1. amorphous InGaZnO4 of low density (4.75 g/cm³), H atom (neighbours Zn at 1.74 Å (which has 3 O), In at 1.77 Å (3 O); nearest O at 2.77 and 3.02 Å) at an O vacancy holding one H (charge +1; as H on metal; the missing O was bonded to 1 In, 1 Ga and 1 Zn; nearest metals In at 2.0 Å, Zn at 2.0 Å, Ga at 3.4 Å, In at 3.6 Å and Zn at 4.1 Å): LAK on r2SCAN geometries (remark: such values missed their lab check, which had only other elements; a learned potential made the glass) ²H quadrupole coupling constant C_Q 0.076 MHz, electric field gradient asymmetry parameter 0.20